Calculated properties

According to HSE06-D3(BJ)//r2SCAN+rVV10, the reaction O-H* + Ta(NtBu)(NEt2)3 → O-Ta(NtBu)(NEt2)2* + HNEt2 (first ligand exchange) on amorphous HfO2 with 6.7 OH per nm² (1.19 nm² cell) (remark: r2SCAN+rVV10 missed its lab check on barriers; a barrierless path may exist; crowded by its periodic images; one patch of a glass that a learned potential made) has an activation energy from the adsorbed state of 0.06 eV and a ΔE‡ measured from the infinitely separated reactants of -1.83 eV. According to harmonic transition-state theory on RPBE//rev-vdW-DF2, the reaction TaBr5* → TaBr4* + Br* on Al-terminated Al3Ta(110) precovered with 3.6 CH3CH(CH2)CH3 per nm² (1.4 nm² cell) (remark: the layer rearranges into a higher form than its reference, and a lower one may exist; may be too fast, as any rise to the separated fragments isn't counted; the reactant is unbound in this method, so this means little) has a log10 of the forward rate coefficient in s⁻¹ at 200 °C of 5.4, a log10 of the forward rate coefficient in s⁻¹ at 300 °C of 6.7 and a log10 of the forward rate coefficient in s⁻¹ at 400 °C of 7.6. According to rev-vdW-DF2, B absorbed interstitially below the stepped Rh(211) surface (most stable subsurface site within 2.15 Å of the surface, 1.4 B per nm²) (remark: this method missed its lab check on pure metals) has a B absorption energy E_abs referenced to gas-phase BH3 − 3/2 H2 (negative values are exothermic) of -1.58 eV and an E − E(B on surface) of 0.54 eV. According to r²SCAN, a Ga atom (bonded to 4 O; 3.17 Å from the defect) at an O vacancy with one H 3.1 Å away (charge -1; as H on metal; the missing O was bonded to 2 Ga and 1 Zn; the metals nearest to the vacant site are In at 1.8 Å, Zn at 2.1 Å, Ga at 2.7 Å, In at 3.0 Å and Ga at 3.1 Å) in amorphous In-Ga-Zn-O (In:Ga:Zn = 1:1:2) (remark: not checked against measurements; a learned potential made the glass; it may ionize in a larger cell; metals trap two of the electrons, and in HSE06 such forms are almost never as stable as charge +1; without the cell's charged background, about 0.2 eV higher per unit of positive charge; with the core hole its sign may differ) has an initial-state Ga 1s core-level binding energy shift relative to the Ga average in the defect-free film of -0.21 eV and a Ga 1s binding energy shift in the initial-state approximation, relative to the same atom without the defect of 0.28 eV. At the r2SCAN ΔSCF on r2SCAN+rVV10 geometries level, an N atom (bonded to 2 C and Zr; one of 2 alike) of intact adsorbed ZrCp(NMe2)3 on Si(100)-(2×1):F with F–Si–Si–F dimers (adsorbed at a surface density of 0.85 × 10¹⁴ per cm²) (remark: its lab check passed, but had no case like this; at best metastable, as a reacted form is lower) shows a BE(N 1s) relative to E_vac of the surface prior to adsorption (single-line experimental calibration) of 403.44 eV. At the r2SCAN+rVV10 level, the reaction N(g) → N(surface) on N-covered Ag(111) at a coverage of 13.9 N atoms/nm², starting from the clean surface (surface unit cell of 0.86 nm²) (remark: this method missed its lab check; a rebuilt layer, which a real surface needn't reach; the slab may be too thin) shows a mean energy of reaction for building up this coverage from zero of -2.19 eV. At the r2SCAN ΔSCF on r2SCAN+rVV10 geometries level, an N atom (in C9H17N2O3Zr; bonded to 2 C and Zr; one of 2 alike) of the adsorbed product of the step O-Zr(C5H5)(NMe2)2* + O3 → O-Zr(NMe2)2(C5H5O3)* (earlier: ZrCp(NMe2)3 binds at O-H and loses NMe2 as HNMe2) on α-cristobalite SiO2(101) with 4.9 single silanols per nm² (coverage 0.61 per nm²) (remark: its lab check passed, but had no case like this; the product may have lower forms) shows a BE(N 1s) relative to E_vac of the surface prior to adsorption (single-line experimental calibration) of 403.27 eV. At the r²SCAN level, F_i defect in amorphous In-Ga-Zn oxide, cation ratio In:Ga:Zn = 2:1:3 (fluorine incorporated as fluoride, bridging two zinc atoms at 2.06 and 2.06 Å, defect charge -1) (remark: a learned potential made the glass) shows a maximum harmonic wavenumber ν̃_max of the defect atoms, host held fixed of 335 1/cm and a QTAIM charge of that F atom of -0.81 e. According to r²SCAN, an O atom (bonded to 3 In and 1 Ga; 2.76 Å from the defect) at an O vacancy holding one H (charge -1; as H on metal; the missing O was bonded to 3 In and 1 Ga; nearest metals Ga at 1.7 Å, In at 2.0 Å, In at 2.4 Å, In at 2.7 Å and In at 2.9 Å) in a-InGaO (In:Ga = 1:1) (remark: not checked against measurements; a learned potential made the glass; the structure isn't a minimum in HSE06; it may ionize in a larger cell; metals trap two of the electrons, and in HSE06 such forms are almost never as stable as charge +1; without the cell's charged background, about 0.2 eV higher per unit of positive charge; with the core hole its sign may differ) has an initial-state O 1s core-level binding energy shift relative to the O average in the defect-free film of -0.01 eV and an O 1s binding energy shift in the initial-state approximation, relative to the same atom without the defect of -0.06 eV. According to r2SCAN+rVV10, a single Co atom adsorbed on the Ir(111) surface at a biaxial tensile strain of 1.5% has a closest Ir separation at the diffusion saddle point (lowest-barrier hop) of 2.37 Å, a perpendicular height at the transition state for the most favourable hop, referenced to the clean surface's highest atom of 1.88 Å, a Bader partial charge at the lowest-barrier hop's transition state of 0.49 e and an absolute Hirshfeld spin moment of the adatom at the saddle point of the easiest hop of 2.27 μ_B. According to r²SCAN, fcc Cu Σ3(111)[1-10] symmetrical tilt grain boundary with Ar solute (area per solute atom of 0.66 nm²) (remark: only its sign was checked against measurements) has a Rice-Wang change in work of separation per solute atom, solute left in its as-cleaved position (negative if embrittling) of -5.22 eV and a Δ(2γ_int), solute left at its as-cleaved site of -1.26 J/m2. According to PBEsol, a cluster of 5 indium atoms on an octahedrally coordinated (1T) SnS2 monolayer (prior to any reaction with the substrate) (remark: the same calculation in r2SCAN+rVV10 missed its lab check) has an E_upright/heaped − E_flat of 0.09 eV.